Calculated properties

Compound & Space group & Method & Volume [A^3/atom] \\
\hline
CaSbO2I & P21/m & DFT-r2SCAN & 22 \\
Al$_2$As$_4$BaSr$_2$ & #12 & r²SCAN+rVV10 & 29 \\